Computed values

Formula  Case  Functional  Remark  Ru 3d5/2 XPS peak position on a Fermi-referenced binding-energy scale calibrated with one measured line [eV]  Ruthenium 3d5/2 core-electron binding energy shift (ΔCEBE) from the same level in the substrate [eV]
Ru(0001), with a quarter layer of O in hcp hollows (2×2)  surface Ru atom (bonded to H and 9 Ru, and to Si of the adsorbate; 1.1 Å below the adsorbate-free surface's top heavy atom) beside intact adsorbed SiH3, coverage 0.99 per nm²  RPBE ΔSCF on r2SCAN+rVV10 geometries  its lab check passed, but had no case like this; at best metastable, as a reacted form is lower  279.69  -0.31